Computed values

| Formula | Space group | Case | Theory | Ionisation energy [eV] |
|---|---|---|---|---|
| BaIrAlO6 | #149 | (11-20) surface plane, film thickness 7.6 Å | r2SCAN+D3(BJ) | 5.98 |